DFT results

We ran r2SCAN meta-GGA on SrCa2BiN (space group Pmma) and found that its volumetric mass density is 5.18 g/cm^3, its energy above the lowest-energy combination of other phases is 12 meV atom⁻¹ and its E_coh is 3.76 eV/atom.
We ran DFT (PBE) on ordered Hg0.5Cd0.5F2 (space group I4_1/amd) and found that its volumetric mass density is 7.50 g/cm^3, its energy above the lowest-energy combination of other phases is 2 meV atom⁻¹ and its E_coh is 2.71 eV/atom.
Measurements on WO3 (P21/c) find a density of 7.16 g/cm³ (specific gravity) and a cohesive energy of 2439.8 kJ/mol (atomisation enthalpy at 298 K). We ran r2SCAN+rVV10 on WO3 (space group R3c) and found that its volumetric mass density is 7.47 g/cm^3, its energy above the lowest-energy combination of other phases is 11 meV atom⁻¹ and its E_coh is 6.56 eV/atom.
In the lab, MnO(OH) (manganite, P21/c) shows a density of 4.34 g/cm³. When MnO(OH) (space group P2_1) is calculated with r2SCAN+U, the volumetric mass density is 4.36 g/cm^3.